{"compound": "solid C8H18S2Te (SMILES CC(C)(C)S[Te]SC(C)(C)C)", "system": "molecular crystal, space group C2/c, Z = 2 in the primitive cell", "method": "rev-vdW-DF2", "mean Te–S bond distance [Å]": 2.450, "minimum intermolecular Te–S distance [Å]": 3.41, "shortest intermolecular hydrogen–hydrogen contact distance [Å]": 2.24, "minimum intermolecular Te–H distance [Å]": 3.10}